First-principles data

crystal	system	theory	remark	nearest-neighbour Er–O distance, charge state +2 [Å]	Er displacement from the ideal lattice site, charge state +2 [Å]	nearest-neighbour Er–O distance, charge state +1 [Å]	Er displacement from the ideal lattice site, charge state +1 [Å]	nearest-neighbour Er–O distance, charge state -2 [Å]	Er displacement from the ideal lattice site, charge state -2 [Å]
bixbyite Dy$_{2}$O$_{3}$	point defect $\mathrm{Er_{Dy}}$, lattice site of multiplicity 8 and Wyckoff letter a, bonded to 6 O, bond lengths averaging 2.28 Å	DD-RSH-CAM	this charge state isn't settled	2.13	0.34	2.17	0.13	2.26	0.21